Task: estimate the harmonic transition-state theory on optB88-vdW//rev-vdW-DF2 result for the reaction Al(CH2CHCH2)(N(CH3)2)2* → Al(CH2CHCH2)(N(CH3)2)* + N(CH3)2* on Al/Co-terminated CoAl(110) (remark: the same calculation in rev-vdW-DF2 missed its lab check on barriers; the program warned about an electronic state).
Answer: log10 of the forward rate coefficient in s⁻¹ at 200 °C 7.0, log10 of the forward rate coefficient in s⁻¹ at 300 °C 8.3 and log10 of the forward rate coefficient in s⁻¹ at 400 °C 9.2

Task: estimate the LAK + Boltzmann transport with a constant mean free path result for Y5Ni2Bi (space group I4/mcm) (r2SCAN structure) (remark: the same calculation in r2SCAN missed its lab check).
Answer: ordinary R_H at 295 K (H ∥ a, low-field limit, negative if electron-like) 5.10 ×10⁻¹⁰ m³/C, ordinary Hall coefficient R_0 in the low-field limit (T = 295 K, H ∥ c, negative for electrons) -5.41 ×10⁻¹⁰ m³/C and ordinary Hall effect (OHE) coefficient averaged over orientations at 295 K (weak field, negative for electrons) 1.60 ×10⁻¹⁰ m³/C

Q: What does LC-ωPBE-D3(BJ)/SMD//B3LYP-D4 give for aqueous-phase H3PO4 attack cleaving the Zr–N linkage of the Zr(OH)3-NHZr(OH)3 cluster representing an oxidized zirconium nitride surface (3 additional explicit water molecules, 1 M etchant, pathway in which the metal first binds the incoming group) (remark: this method missed its lab check; the change with temperature is unreliable; rough, as its top isn't a saddle; the metal has fewer neighbors than in many solids, so may react far more easily than its film; the metal may hold too few waters; ωB97M-V's barriers on metals are below measured ones; forms with a further bridge, which can be much lower, were left out)?
A: The log10 of the Eyring rate constant per bond (s⁻¹) at 80 °C and 1 M etchant is 3.2 and the log10 of the Eyring rate constant per bond (s⁻¹) at 160 °C and 1 M etchant is 5.0.

Task: estimate the CCSD(T)//PBE0-D3(BJ) result for the gas-phase reaction [AgCl]2 → 2 AgCl (remark: not checked against measurements).
Answer: enthalpy of dissociation at 298 K 178.5 kJ mol⁻¹

Q: What does r²SCAN ΔSCF give for sodium incorporated on the zinc sublattice adjacent to the oxygen vacancy in ZnO (charge -1, atom: O with 3 Zn at 1.92 to 1.93 Å and 1 Na at 2.17 Å, 2.2 Å from the defect) (remark: such values missed their lab check)?
A: The O 1s core-electron binding energy shift (ΔCEBE) relative to the pristine lattice is -1.08 eV, the initial-state component of the oxygen 1s XPS chemical shift, referenced to the defect-free host is -1.21 eV and the screening contribution to the O 1s binding-energy shift with respect to the pristine crystal is 0.13 eV.

Task: estimate the LDA on r²SCAN geometries result for the twin lamella three spacings thick on (111) in Rh (space group Fm-3m) (both faces together) (remark: not checked against measurements).
Answer: planar fault energy 222 mJ/m²

Q: What does LAK on r²SCAN geometries give for 3C-SiC (space group F-43m) with 1.56% of the Si atoms replaced by P (7.6×10²⁰ cm⁻³) (neutral dopants arranged periodically, fixed undoped r2SCAN cell, without spin-orbit interaction) (remark: not checked against measurements)?
A: The theoretical energy gap of the pure host crystal is 2.134 eV.

Task: estimate the transition-state theory on rev-vdW-DF2//r²SCAN+rVV10 result for MoO2Cl2 adsorbed on a full inhibitor layer of (diethylamino)trimethylsilane (bound by SiMe3(NEt2) + H* → SiC3H9* + C4H11N; 2.8 per nm²), less one molecule per cell, on amorphous SiO2 with 4.1 OH/nm² (1.45 nm² surface unit cell, gas-phase pressure of 10 Pa) (remark: not checked against measurements; one patch of a glass that a learned potential made; the slab has a lower form; with estimated vibrations).
Answer: log10 of the equilibrium fractional coverage by the intact molecule at 400 °C, ignoring reactions -10.2

Q: What does HISS give for an O vacancy near the interface of amorphous Al2O3 on amorphous InGa3Zn2O8 (1.6 Å into the amorphous InGa3Zn2O8 from interface 2, at a site bonded to 1 Ga + 2 Zn) (remark: one site in one model; shallow levels aren't counted; includes a wider rearrangement of the stack; a lower structure may be missing)?
A: The thermodynamically stable charge state for all Fermi levels in the gap of amorphous InGa3Zn2O8 is 2 e.

Q: What does RPBE//rev-vdW-DF2 give for NH2N(ads) → NHN(ads) + H(ads) on the Cu(111) surface (remark: not checked against measurements)?
A: The reaction energy for separately adsorbed reactants and products is 0.42 eV.

Task: estimate the r²SCAN-D4//ωB97X-D3(BJ) result for gaseous CrMe⁻ (quintet, anion of: methylchromium).
Answer: E_elec(S=3) − E_elec(S=2) 0.11 eV

Task: estimate the DFT (PBEsol) result for the band of the Si-H stretch of SiH bonded to three Si (2 modes per cell) at the reacting site after the step SiH3Cl(g) → SiH3* + Cl* (at two bonded surface atoms (bare Si and bare Si)) on otherwise hydrogen-covered silicon (110) face (computational cell 1.3 nm² in area) (remark: the product may have lower forms).
Answer: avg. bond length (stretching bonds) 1.506 Å

Task: estimate the PBEsol + defect scattering theory result for Al3Zr (space group I4/mmm) (tetragonal D0₂₃ phase, Pearson symbol tI16) (remark: not checked against measurements; this defect holds the excess only below a site fraction of about 2e-05 at 400 °C).
Answer: dilute-limit residual resistivity increase per at.% of excess Al, off-stoichiometry accommodated by vacancies on the Zr sublattice 59.7 μΩ·cm

Task: estimate the r²SCAN+rVV10 result for perovskite SrSnO3 ((110) film at +2% biaxial strain, space group Pnma) (remark: not checked against measurements).
Answer: strain energy relative to the unstrained cell 42.8 meV per formula unit and mean biaxial stress (negative if compressive) 5.1 GPa

Q: What does HISS + transition-state theory with r²SCAN prefactors give for an O vacancy in amorphous In-Ga-Zn oxide (In:Ga:Zn = 4:2:3) (168-atom sample no. 4) (remark: a learned potential made the glass; not checked against measurements)?
A: The log10 of the defect diffusion coefficient in cm²/s for charge state +2 at 100 °C is -19.4, the log10 of the defect diffusion coefficient in cm²/s for charge state +2 at 200 °C is -15.7, the log10 of the defect diffusion coefficient in cm²/s for charge state +2 at 300 °C is -13.2 and the log10 of the defect diffusion coefficient in cm²/s for charge state +2 at 400 °C is -11.5.

Task: estimate the harmonic transition-state theory on rev-vdW-DF2 result for the reaction CH2NH2* → CH2NH* + H* on Si-terminated TaSi2(10-12) (remark: this method missed its lab check on barriers; the surface itself rearranges).
Answer: log10 of the reverse rate constant in s⁻¹ at 300 °C, per site at unit coverages 2.5